Calculations on the arsenic vacancy adjacent to a hydrogen interstitial defect (V(As)–H(i)) in cubic BAs with HSE06 hybrid DFT (remark: v_As–H_i(0) can rearrange into a lower defect; v_As–H_i can rearrange into a lower defect) yield a (0/+) level relative to the valence band maximum of 0.39 eV and a (0/+) level's depth below the conduction band minimum of 1.44 eV.
With r2SCAN with HSE06 band edges, we obtain for a nitrogen antisite on the sulfur site (N(S)) in Sr(SCN)2 [C2/c, monoclinic] a (0/+) level relative to the valence band maximum of 0.66 eV, a (0/+) level's depth below the conduction band minimum of 4.35 eV, a (−/0) level relative to the valence band maximum of 1.70 eV and a (−/0) level's depth below the conduction band minimum of 3.31 eV.
With r2SCAN meta-GGA, we obtain for As(i) diffusion in rutile TiO2 [P42/mnm, tetragonal] (q = +5) (remark: The test that the top is a first-order saddle didn't settle) a migration barrier E_m in the [0 0 1] direction of 0.58 eV and an E_m (3D, upper bound) of 1.85 eV.
Calculations on Pm on Na's site in KNaLaNbO5 [P4/nmm] with DD-RSH-CAM (remark: further charges may be stable; 4f levels left out) yield a (+/2+) level relative to the valence band maximum of 5.52 eV, a (+/2+) level's depth below the conduction band minimum of 1.24 eV, a (0/+) level relative to the valence band maximum of 6.02 eV, a (0/+) level's depth below the conduction band minimum of 0.75 eV, a (2−/0) level relative to the valence band maximum of 6.44 eV and a (2−/0) level's depth below the conduction band minimum of 0.32 eV.
Calculations on the (110) surface of BaSi [Cmcm] (ending in Ba over Si) with r2SCAN meta-GGA yield an electron work function of 1.84 eV.
With r2SCAN with HSE06 band edges, we obtain for the oxygen self-interstitial (O(i)) in Ba4Zr3O10 [I4/mmm, tetragonal] (remark: further charges may be stable) an E_ZPL (electron capture, initial charge -1) of 2.64 eV and a lattice reorganization energy λ (e⁻ capture, initial q = -1) of 2.29 eV.
With HSE06 hybrid DFT, we obtain for the In2F3 (100) surface [C2/m, monoclinic] (outermost layer In, subsurface F, from the bulk band edges) an E_vac − E_CBM of 3.25 eV.
With HSE06 hybrid DFT, we obtain for the (010) surface of Gd4GeO8 [Pnma] (ending in half a plane of O over half a plane of Gd, half a plane of Gd, half a plane of O and O, from the bulk band edges) an E_vac − E_CBM of 0.61 eV.